{"formula": "NpSn3", "sg": "P4/mmm, tetragonal", "case": "biaxially strained by +0.5% in the (100) plane", "xc": "LDA", "magnetic moment per atom [μB/atom]": 0.00}
{"formula": "ordered In0.25Ga0.5Al0.25P", "sg": "I-4, tetragonal", "xc": "PBEsol", "remark": "doubtful", "electron effective mass [mₑ]": 0.34}
{"formula": "Ir3CuAl4", "sg": "I4/mmm, tetragonal", "case": "I4/mmm ordering, 50% unlike pairs", "xc": "vdW-DF-C09", "remark": "doubtful: it includes the strain energy of another functional's geometry", "ΔEf [eV/atom]": -0.79}
{"formula": "MgBeZn4S6", "sg": "Cm, monoclinic", "xc": "PBEsol", "cell volume per atom [A^3/atom]": 18.8}
{"formula": "Co2AlCu", "sg": "P4mm, tetragonal", "xc": "PBEsol", "electronic density of states near the Fermi level (within about 0.2 eV) [states/eV per atom]": 0.566, "avg. Fermi velocity vF [10⁵ m/s]": 3.341, "spin polarization near the Fermi level [%]": -32.60, "largest local magnetic moment (spin contribution) [μ_B]": 1.584, "magnetocrystalline anisotropy energy (positive for an easy axis) [meV per atom]": 0.024, "magnetocrystalline anisotropy energy density (positive for an easy axis) [MJ/m³]": 0.333}
{"formula": "ordered BaZr0.75Ti0.25O3", "sg": "P4/mmm, tetragonal", "case": "at 2 gigapascals", "xc": "r2SCAN", "cell parameter a [angstrom]": 4.150, "unit-cell edge length c [angstrom]": 16.51, "density [g/cm3]": 6.206, "avg. NN distance rNN [angstrom]": 2.217, "smallest first-neighbour distance of oxygen [angstrom]": 1.926, "largest O–ligand distance in the first coordination shell [angstrom]": 2.126}
{"formula": "Ba2Si3O8", "sg": "P21", "case": "+1.5% biaxial strain in the (001) plane, other dimensions held", "xc": "r²SCAN+D3(BJ)-ATM", "strain energy [meV per atom]": 3.016, "mean in-plane stress σ∥ (positive = tensile) [GPa]": 1.983}
{"formula": "Na4GaBr5", "sg": "C2/m, monoclinic", "case": "lattice fixed to that of Na4GaI5", "xc": "GW (G0W0@r²SCAN)", "theoretical Eg^dir [eV]": 5.658}
{"formula": "Y4IrSe3", "sg": "Cmmm, orthorhombic", "xc": "optB88-vdW", "remark": "doubtful: it includes the strain energy of another functional's geometry", "ΔEf [eV/atom]": -1.70}
{"formula": "Hf3SSe5", "sg": "P31m", "xc": "r2SCAN", "remark": "doubtful: it includes the strain energy of another functional's geometry", "ΔEf [eV/atom]": -1.60}
{"formula": "NbMo", "sg": "R-3m, rhombohedral", "xc": "PBEsol", "cell volume per atom [A^3/atom]": 16.7}
{"formula": "Sr2LiAl7", "sg": "P-4m2", "xc": "OFR2", "cell volume per atom [A^3/atom]": 22.0}
{"formula": "Cs2NaLi2Br5", "sg": "P1", "case": "P1 order", "xc": "PBEsol", "theoretical E_gap [eV]": 4.21}
{"formula": "VW3S3Se5", "sg": "P3m1, trigonal", "xc": "HSE06+D3(BJ)", "largest local magnetic moment (spin contribution) [μ_B]": 1.220}
{"formula": "ordered CaCuAs0.5Sb0.5", "sg": "Ama2, orthorhombic", "xc": "PET-OMAD-S (machine-learned potential)", "aggregate shear-wave velocity VS [km s⁻¹]": 2.713, "Debye temperature from elastic wave velocities [K]": 324.6}
{"formula": "LuCu6N8", "sg": "Fm-3m, cubic", "case": "lattice fixed to that of LuCu6O8", "xc": "r2SCAN", "magnetic moment per atom [μB/atom]": 0.21}
{"formula": "La2BiAsO4Te2", "sg": "Amm2", "xc": "PBEsol", "remark": "without LO-TO splitting", "highest Γ-point phonon frequency [cm-1]": 533}
{"formula": "Ag2Al", "sg": "Cmcm, orthorhombic", "xc": "PET-OMAD-S (machine-learned potential)", "ΔEf [eV/atom]": -0.12}
{"formula": "LaLi5", "sg": "F-43m, cubic", "xc": "SevenNet-0 (machine-learned potential)", "cell volume per atom [A^3/atom]": 24.3}
{"formula": "TiInF6", "sg": "R-3, rhombohedral", "xc": "r2SCAN", "remark": "without LO-TO splitting", "highest Γ-point phonon frequency [cm-1]": 598}
{"formula": "10H-ZnS", "xc": "HSE06", "theoretical Eg^dir [eV]": 3.293, "observed": "ZnS (β, F-43m): band gap 3.6 eV (0 K)"}
{"formula": "MgCd2Te3", "sg": "C2", "case": "+3% shear strain between [100] and [010]", "xc": "PBEsol", "electron effective mass [mₑ]": 0.07}
{"formula": "SrRhAg2F8", "sg": "I-4m2", "case": "at 4 GPa", "xc": "PBEsol", "cell volume per atom [A^3/atom]": 12.9}
{"formula": "TiSnPtTe6", "sg": "Cm", "xc": "LDA", "electronic density of states near the Fermi level (within about 0.2 eV) [states/eV per atom]": 0.394}